DFT results

When P_{S} in stibnite (antimony sulfide) (Wyckoff position 4c, coordinated by 3 Sb at an average distance of 2.72 Å) is calculated with r2SCAN+rVV10, the phosphorus Bader net charge at a total defect charge of +5 is 0.84 e and the phosphorus Bader net charge at a total defect charge of -1 is -0.80 e.
We ran r2SCAN+rVV10 on P_{Te} in Bi3SbTe6 (R-3m, No. 166) (ordered alloy, 3-fold Bi-coordinated 6c site, mean host bond length 3.07 Å) and found that its phosphorus Bader net charge at a total defect charge of -1 is -0.67 e.
When P on Al's site in InAl7N8 (Cm) (an ordered alloy, on the 2a site with 4 N neighbours at a mean 1.91 Å) is calculated with DFT (r2SCAN), the phosphorus Bader net charge at a total defect charge of -2 is 0.36 e.
When P_{Bi} in rhombohedral bismuth telluride is calculated with r2SCAN+rVV10, the phosphorus Bader net charge at a total defect charge of 0 is -0.05 e.